DFT results

We ran DFT (r2SCAN) on LiBC in P-6m2 (no spin) and found that its mass per unit volume is 2.15 g cm⁻³, its cohesive energy is 5.56 eV atom⁻¹ and its density of states at the Fermi level is 0.038 per eV per atom. We ran DFT (r2SCAN) on O2 Sm2 Te1 in I4/mmm and found that its high-frequency dielectric constant ε∞ (r2SCAN) is 6.33. When Np1 O6 Sc2 in P4₂/mnm is calculated with DFT (r2SCAN), the G is 73 GPa and the Young's modulus E is 192 GPa. We ran r2SCAN+rVV10 on S3 Sr1 Te1 in Pna2₁ and found that its G is 14 GPa and its Young's modulus E is 37 GPa. We ran r2SCAN+rVV10 on Er8 Eu7 Ta1 Te16 in R3̄m and found that its ΔEf is -1.55 eV atom⁻¹. When the (190) face of Al1 H2 Y2 in Cmcm is calculated with DFT (r2SCAN), the E_surf is 1.03 J m-2. We ran DFT (r2SCAN) on Cu2 Ge1 S1 Te2 in Imm2 and found that its K0 is 61 GPa. We ran hybrid DFT (HSE06) on La1 O6 Sb1 Zr1 in P312 and found that its theoretical smallest direct gap is 5.15 eV, its theoretical band gap in the presence of spin-orbit coupling is 5.14 eV, its mass per unit volume is 5.72 g cm⁻³ and its energy relative to competing phases is 41 meV/atom.